Simulation summary

Task: estimate the r²SCAN+rVV10 result for W2STe2Se (Cm).
Answer: hole conductivity effective mass (directional harmonic mean) 1.038 m_0, maximum zone-centre phonon frequency ω_max of the modelled cell 397.9 1/cm and ΔH_mix relative to W2STe3 (P3m1) and W2SSe3 (P3m1) 11.05 meV/atom

Task: estimate the mBEEF result for cubic CdSr2TeO6 (No. 225).
Answer: hole conductivity effective mass (directional harmonic mean) 1.389 m_0

Q: What does PBEsol give for monoclinic GaAlCa3As4 (No. 5)?
A: The hole conductivity effective mass (directional harmonic mean) is 0.213 m_0, the arithmetic mean of the Voigt and Reuss shear moduli is 30.75 GPa, the Young's modulus E in the Hill approximation is 77.13 GPa, the maximum zone-centre phonon frequency ω_max of the modelled cell is 341.9 1/cm, the ΔH_mix relative to Ca3Al2As4 (C2/c) and Ca3Ga2As4 (C2/c) is 0.236 meV/atom and the isotropic Poisson ratio (VRH) is 0.254.

Task: estimate the PBEsol result for tetragonal Al6P5As (No. 115).
Answer: hole conductivity effective mass (directional harmonic mean) 0.351 m_0, arithmetic mean of the Voigt and Reuss shear moduli 44.69 GPa, Young's modulus E in the Hill approximation 114.0 GPa, elastic tensor component C11 153.3 GPa and elastic tensor component C12 36.18 GPa

Task: estimate the PBEsol result for tetragonal Al2GaInN4 (No. 111).
Answer: hole conductivity effective mass (directional harmonic mean) 0.484 m_0

Q: What does WC give for orthorhombic TaRb3Se2Po2 (No. 42)?
A: The hole conductivity effective mass (directional harmonic mean) is 0.757 m_0.

Task: estimate the rVV10 result for AuTlI3Br (Cc) (remark: doubtful: the gap is so narrow that the bands may be inverted).
Answer: hole conductivity effective mass (directional harmonic mean) 0.814 m_0

Task: estimate the MS-PBEl result for monoclinic K2TlCsI4 (No. 10) (remark: doubtful).
Answer: hole conductivity effective mass (directional harmonic mean) 3.076 m_0

Task: estimate the r2SCAN result for TiSiC2 (P-4m2).
Answer: hole conductivity effective mass (directional harmonic mean) 0.741 m_0

Q: What does PBEsol+D3(BJ) give for tetragonal Ag4NaBr5 (No. 139)?
A: The hole conductivity effective mass (directional harmonic mean) is 0.678 m_0.

Q: What does r2SCAN give for orthorhombic NaO2Cl (No. 63)?
A: The hole conductivity effective mass (directional harmonic mean) is 2.307 m_0.

Q: What does HSE06+D3(BJ) give for triclinic Al2SeSH2 (No. 1) (remark: doubtful: the cell isn't fully relaxed)?
A: The hole conductivity effective mass (directional harmonic mean) is 2.498 m_0, the arithmetic mean of the Voigt and Reuss shear moduli is 13.57 GPa, the Young's modulus E in the Hill approximation is 32.77 GPa, the maximum zone-centre phonon frequency ω_max of the modelled cell is 4305 1/cm, the ΔH_mix relative to AlSeH (P1) and AlSH (P1) is 2.581 meV/atom and the isotropic Poisson ratio (VRH) is 0.207.

Task: estimate the PBEsol result for rhombohedral Ta3ZrO6 (No. 148).
Answer: hole conductivity effective mass (directional harmonic mean) 2.324 m_0, arithmetic mean of the Voigt and Reuss shear moduli 64.70 GPa, Young's modulus E in the Hill approximation 169.2 GPa, elastic tensor component C11 227.2 GPa, elastic tensor component C12 107.8 GPa and elastic tensor component C13 103.5 GPa

Task: estimate the TASK result for hexagonal BeLiAs (No. 194).
Answer: hole conductivity effective mass (directional harmonic mean) 0.365 m_0

Task: estimate the r2SCAN result for rhombohedral MgCa3C4N8 (No. 166).
Answer: hole conductivity effective mass (directional harmonic mean) 0.923 m_0, maximum zone-centre phonon frequency ω_max of the modelled cell 2134 1/cm and ΔH_mix relative to MgCN2 (R-3m) and CaCN2 (R-3m) 22.08 meV/atom

Task: estimate the optB88-vdW result for monoclinic Pb2Na2S3 (No. 12) (remark: doubtful).
Answer: hole conductivity effective mass (directional harmonic mean) 0.448 m_0